DFT results

transition-state theory on optB88-vdW//r2SCAN+rVV10 predicts that the reaction O-H* + Mo(cht)(CO)3 → O-Mo(CO)3(cht·H)* (Mo(cht)(CO)3 = tricarbonyl(cycloheptatriene)molybdenum) on amorphous Al2O3 with 7.2 OH per nm² (1.11 nm² cell, gas at 10 Pa) (remark: r2SCAN+rVV10 missed its lab check on sticking probabilities; a lower path may exist; includes a surface proton's move; one patch of a glass that a learned potential made; the product can fall back, so it assumes a further step that takes 1 s; the slab has a lower form; with estimated vibrations) has a log₁₀ of the net reaction rate per surface site (s⁻¹) at 150 °C, side reactions ignored of -8.6, a log₁₀ of the net reaction rate per surface site (s⁻¹) at 250 °C, side reactions ignored of -9.8, a log₁₀ of the net reaction rate per surface site (s⁻¹) at 350 °C, side reactions ignored of -10.7 and a log₁₀ of the net reaction rate per surface site (s⁻¹) at 450 °C, side reactions ignored of -11.3.
ωB97M-V//ωB97X-D3(BJ) predicts that the In(OH)2 + F⁺ + 2e⁻ channel in the electron ionization of gas-phase InF(OH)2 (remark: not checked against measurements) has a thermochemical reaction threshold ΔE(0 K) of 22.03 eV.
HSE06 gives the chlorine interstitial (Cl_i) in ScAl7N8 (space group Cm, #8) (an ordered alloy) (remark: a lower state may be missing; not converged with the cell's size; this method missed its lab check on levels) a full width at half maximum of the emission band at 300 K for hole capture at charge -1 of 0.67 eV.
PBE0-D3(BJ)//ωB97X-D3(BJ) gives the gas-phase dissociative electron attachment e⁻ + ZnMe(dmp) → Zn(dmp) + CH3⁻ (dmp: 3-dimethylaminopropyl) (remark: not checked against measurements) a thermochemical reaction threshold ΔE(0 K) of 3.15 eV.
rev-vdW-DF2 predicts that the sublimation 1/2 Ga2(OSiMe3)2H4(s) → GaC3H11OSi(g) (molecular crystal, space group C2/c, 2 formula units per primitive cell, hypothetical packing copied from the Al analogue) (remark: this method missed its lab check on differences between like compounds; this functional's sublimation energies depend on the pseudopotentials) has a magnitude of the static lattice energy (vibrations neglected) of 131.2 kJ mol⁻¹ and a heat of sublimation at 298 K (approximated as static energy − 2RT) of 126.2 kJ mol⁻¹.
ωB97M-V//PBE0-D3(BJ) predicts that the gas-phase reaction ZnBr2 + HF → ZnFBr + HBr (remark: not checked against measurements; the saddle lies below the separated products; the barrier from the reactants' complex may be much higher) has a ΔH^‡ at 298 K for one step, referenced to isolated reactants of 47.2 kJ mol⁻¹, a single-step Gibbs energy of the transition state relative to separated reactants at 298 K and 1 bar of 81 kJ mol⁻¹, a single-step Gibbs energy of the transition state relative to separated reactants at 500 K and 1 bar of 105 kJ mol⁻¹ and a single-step Gibbs energy of the transition state relative to separated reactants at 700 K and 1 bar of 128 kJ mol⁻¹.
r2SCAN predicts that an In atom (neighbours O at 2.05, 2.15, 2.21, 2.23 and 2.56 Å; nearest metal Zn at 3.14 Å; 1.99 Å from the defect) with the most spin in its sphere at an O vacancy (charge +1; the missing O was bonded to 2 In and 1 Zn; nearest metals Zn at 1.9 Å, In at 2.0 Å, In at 2.0 Å, Ga at 3.3 Å and Zn at 3.6 Å) in a-InGaZnO4 cooled at a rate of 3 × 10¹² K/s (remark: not checked against measurements; a learned potential made the glass; this method's Ga and In couplings were 30 to 70% too small in two measured radicals; the isotropic part lacks core polarization; this form is never the stable one in HSE06) has a ¹¹⁵In hyperfine tensor average (A_xx + A_yy + A_zz)/3 of 1416 MHz, a smallest-magnitude principal value of the ¹¹⁵In hyperfine tensor of 1376 MHz, an A_mid(¹¹⁵In) (hyperfine principal value of intermediate magnitude) of 1380 MHz and a ¹¹⁵In HFCC (largest-magnitude principal component) of 1494 MHz.
transition-state theory on r2SCAN+rVV10 predicts that the reaction Hf(NMe2)4 → C8H23HfN4* + H* (by C-H scission; Hf(NMe2)4 = tetrakis(dimethylamido)hafnium) at a full inhibitor layer of HCOOH (bound by HCOOH → CHO2* + ½ H2; 6.7 per nm²) on bare (111) face of copper (1.48 nm² cell, gas at 10 Pa) (remark: not checked against measurements; an unconfirmed saddle; assumes that the H is carried off; the inhibitors move aside, over an unknown barrier; with estimated vibrations) has a log₁₀ of the net reaction rate per surface site (s⁻¹) at 150 °C, side reactions ignored of -0.6, a log₁₀ of the net reaction rate per surface site (s⁻¹) at 250 °C, side reactions ignored of -1.5 and a log₁₀ of the net reaction rate per surface site (s⁻¹) at 350 °C, side reactions ignored of -2.1.
r2SCAN-D4/SMD//B3LYP-D4 predicts that the oxidation of the Si-H bond in the SiGe cluster model SiH(GeH3)F-H by aqueous peracetic acid (3 further explicit waters, etchant at 1 mol/L, multistep oxidation) (remark: this method missed its lab check; the change with temperature is unreliable) has a log₁₀(k_TST/s⁻¹) per bond (80 °C, [etchant] = 1 M) of 5.1.
PBE0-D3(BJ)//ωB97X-D3(BJ) gives a ligand-exchange intermediate for BCl3(g) + AlH(CH3)2(g) → BHCl2(g) + Al(CH3)2Cl(g) (singlet, with both the old and the new bonds) (remark: not checked against measurements) a relative enthalpy at 298 K (vs. separated reactants) of -122.8 kJ mol⁻¹.
HSE06 predicts that the silver interstitial (Ag_i) in quartz (silicon(IV) oxide) (space group P3_221, #154) (charge 0, spin 1/2, about C2 symmetry, nucleus: O with 2 Si at 1.62 Å, 4.57 Å from the atom with the most spin, mean of 2 alike) (remark: this charge is never the stable one) has a ¹⁷O isotropic hyperfine coupling constant of -5.11 MHz, a uniaxial hyperfine constant b of the oxygen-17 nucleus (A∥ = a + 2b) of -1.03 MHz, an oxygen-17 quadrupole coupling constant (QCC) of -4.80 MHz, a nuclear quadrupole coupling asymmetry η of 0.33, a spin-up minus spin-down electron count in the atom's Voronoi cell of 0.006 electrons and a local s-channel spin population (PAW-sphere projection) of 0.001 electrons.
ωB97M-V/SMD//B3LYP-D4 gives the second transition state for Ge–Si bond cleavage by aqueous F⁻ in the SiGe cluster model GeH(SiH3)(OH)-SiH3 (3 further explicit waters, etchant at 1 mol/L, direct path with no adduct; at this point: H transfer) an IAO charge on the central Ge atom of 1.04 e and an intrinsic atomic orbital (IAO) charge of the departing silicon of -0.04 e.
rev-vdW-DF2 gives atomic I adsorbed on Si-terminated CoSi2(111) precovered with 7.2 I per nm² (1.12 nm² cell) (remark: this method missed its lab check on clean surfaces) a binding energy to the surface (negative if bound) of -1.92 eV and a ΔΔE_ads vs. clean surface (positive = weaker binding) of 0.60 eV.
r2SCAN+rVV10 gives W(NtBu)2(NMe2)2 adsorbed on fluorinated monoclinic HfO2(-111), with 18.3 F per nm² (coverage 0.57 per nm², intact) (remark: the surface is metastable, as it has a lower form; a bond of the surface opens) a surface preparation energy (distortion to the adsorption geometry) of 3.02 eV, an E_def(adsorbate) of 1.30 eV, an interaction energy between the distorted adsorbate and distorted surface of -5.58 eV and a dispersion component of the adsorption energy from the nonlocal correlation functional of -0.56 eV.
rev-vdW-DF2 predicts that AlCpI adsorbed on Al/Rh-terminated RhAl(110) (remark: this method missed its lab check; some starts fell apart, so it may be short-lived) has a formation energy relative to Al(s), CH4(g), HI(g) and H2(g) of 2.20 eV.
PBEsol gives aluminium (space group Fm-3m, #225) (in biaxial tension in (100), equal strains in the plane, free along its normal) (remark: not checked against measurements) a biaxial σ_ideal (true stress, first peak) of 6.37 GPa and a biaxial engineering strain ε_peak corresponding to the peak stress of 9 %.
ωB97M-V/SMD//B3LYP-D4 gives the second transition state in the aqueous cleavage of the Si-N bond of SiF3-NHSiH3 (a cluster model of silicon nitride) by HF with H3PO4 (3 further explicit waters, etchant at 1 mol/L, its parts already together, associative path; at this point: H transfer) a WBI of the Si–N bond to the leaving group of 0.63, an IAO charge on the central Si atom of 2.04 e and an intrinsic atomic orbital (IAO) charge of the departing nitrogen of -1.08 e.
r2SCAN gives Sn substituting for Al at the (211) twin boundary in θ-CuAl2 (substituting for Al 1.5 Å from the boundary plane, one solute atom per 0.74 nm²) (remark: not checked against measurements) an energy of the segregated solute minus that of the solute on a substitutional site in bulk CuAl2 of 0.03 eV.
r2SCAN+rVV10 predicts that Cr adatom on free-standing O-doped 1H-MoSe2 monolayer (one upper-face Se replaced by O) (remark: this method missed its lab check) has an E_sheet + E_free atom − E_sheet+atom at the most stable site of 1.44 eV, a penetration transition-state energy vs. free atom of 0.71 eV, a formation energy at the most stable site, referenced to bulk Cr of 2.31 eV, a saddle-point energy for Cr permeation through the sheet, relative to bulk Cr of 4.46 eV, an energy change from an adatom on the pristine sheet to the most stable site of -0.28 eV and a relative energy of the pass-through transition state (zero: adatom on pristine sheet) of 1.87 eV.
rev-vdW-DF2 gives substitutional Sb at the Ru site 4.2 Å below the Ru/Si-terminated (110) surface of CsCl-type RuSi a signed vertical distance of Sb above the clean slab's top atoms of -4.12 angstrom, a Sb displacement from the ideal lattice site of 0.12 angstrom, a d_min(Sb–Si) of 2.69 angstrom, a d_min(Sb–Ru) of 2.82 angstrom, a q_Bader(Sb) of 0.22 e and a maximal displacement magnitude among host atoms of 0.31 angstrom.
a collision-limit estimate on r2SCAN-D4//PBE0-D3(BJ) predicts that the gas-phase reaction MoOI4 → MoOI3 + I (remark: not checked against measurements) has a log10 of an upper bound on the high-pressure rate constant in s⁻¹ at 200 °C of 7.3, a log10 of an upper bound on the high-pressure rate constant in s⁻¹ at 300 °C of 9.0 and a log10 of an upper bound on the high-pressure rate constant in s⁻¹ at 400 °C of 10.2.
CCSD(T)//ωB97X-D3(BJ) gives the gas-phase dissociative ionization e⁻ + MeNH2 → NHMe⁺ (rearranged) + H + 2 e⁻ (parent molecule: methylamine) a thermochemical reaction threshold ΔE(0 K) of 10.16 eV.
r2SCAN gives interstitial La in 4H-SiC (space group P63mc) (in the lowest form on its migration path) (remark: not checked against measurements) a lowest of the three principal elastic dipole components, charge +3, Fermi level pinned to the VBM (positive = lattice dilation) of 20.1 eV, an intermediate principal value of the elastic dipole tensor (positive = expansive) for charge state +3, Fermi level at the VBM of 46.2 eV and a P_1 in the +3 charge state for E_F = E_v (elastic dipole principal values ordered P_1 ≥ P_2 ≥ P_3, positive for dilatation of the crystal) of 48.7 eV.
rev-vdW-DF2//r2SCAN+rVV10 gives the reaction Ru(chd)(CO)3 → C9H7O3Ru* + H* (by C-H scission; Ru(chd)(CO)3 = tricarbonyl(1,3-cyclohexadiene)ruthenium) on bare W(110) (1.13 nm² cell) (remark: r2SCAN+rVV10 missed its lab check on barriers) an activation barrier from the adsorbed state of 1.65 eV and an E_TS relative to the separated reactants of -3.39 eV.
r2SCAN+rVV10 predicts that RuO4 adsorbed on a full inhibitor layer of hexanethiol (bound by HexSH → C6H13S* + ½ H2; 5.7 per nm²) on bare (0001) face of ruthenium (1.57 nm² cell) (remark: not checked against measurements; the adsorbed precursor is ionized, so this holds only at about one per cell) has a molecular ΔE_ads (negative for binding) of -1.12 eV.
RPBE//rev-vdW-DF2 gives the reaction Ti(N(CH3)2)3Cp(g) + 2 SiHCl3(g) + 3 H2(g) → TiSi2(s) + 3 CH3NCH2(g) + 5/2 C2H4(g) + 6 HCl(g) (remark: this method missed its lab check, putting depositions too far uphill) a ΔE_elec of reaction of 6.91 eV, a reaction free energy at 200 °C with each gas at 1 bar of 2.47 eV, a reaction free energy at 300 °C with each gas at 1 bar of 1.59 eV and a reaction free energy at 400 °C with each gas at 1 bar of 0.72 eV.
r2SCAN+rVV10 predicts that one He atom in Si3N4 (amorphous) (at one cell's lowest site, centred 2.61 Å from the nearest atom of the undisturbed glass, closest contact He to N 2.63 Å) (remark: not checked against measurements; a learned potential made the glass) has an energy of solution from the gas phase (negative if energetically favourable) of 0.11 eV and a vibrational zero-point contribution to the solution energy E_sol of 0.05 eV.
RPBE//rev-vdW-DF2 gives MoOCl3 adsorbed on the Mo(110) surface precovered with 5.3 × 10^14 O atoms/cm² (1.12 nm² cell) (remark: the same calculation in rev-vdW-DF2 missed its lab check on clean surfaces; it may split as it lands) a binding energy to the surface (negative if bound) of -2.03 eV.
a collision-limit estimate on r2SCAN-D4//PBE0-D3(BJ) with Lindemann falloff gives the gas-phase reaction Al(CH3CH(CH2)CH3)2(iPr-amd) → Al(CH3CH(CH2)CH3)(iPr-amd) + CH3CH(CH2)CH3 (iPr-amd: N,N'-diisopropylacetamidinate) (remark: not checked against measurements) a common logarithm of an upper bound to k in s⁻¹ at 300 °C, N2 bath gas at 100 Pa of -7.2.
rev-vdW-DF2 predicts that Ni(CO)3_ad → Ni(CO)2_ad + CO_ad on NiSi(010) (Ni/Si-term., b < a < c) (remark: this method missed its lab check) has an intrinsic activation energy of the surface step, from the adsorbed reactant of 0.14 eV.
PBEsol + Landauer transport predicts that the Si-decorated Σ3(112)/[1-10] STGB in fcc-Ir (substituting for Ir, 5.52 solute atoms per nm²) (remark: the same calculation in r2SCAN missed its lab check on pure metals' clean boundaries; may not be converged) has an excess specific resistance relative to the clean boundary of 0.194 fΩ m², a RA product of 0.757 fΩ m², an average electron reflection coefficient of 60.4 % and a Landauer–Büttiker conductance per unit area of 0.7979 ×10¹⁵ S/m².
transition-state theory on RPBE with PBEsol's prefactor predicts that a single Rh adatom at a B step (with a triangular microfacet), with Ag in every second site of its edge, of Rh(111) (remark: the same calculation in r2SCAN+rVV10 missed its lab check on barriers; the adatom is metastable, as it's lower once it enters or rearranges the surface; the added element's arrangement is assumed) has a hop-over (roll-over) step-descent rate per path at 25 °C of 7.2e-09 s⁻¹, a hop-over (roll-over) step-descent rate per path at 100 °C of 0.00010 s⁻¹, a hop-over (roll-over) step-descent rate per path at 250 °C of 5.2 s⁻¹ and a hop-over (roll-over) step-descent rate per path at 400 °C of 2200 s⁻¹.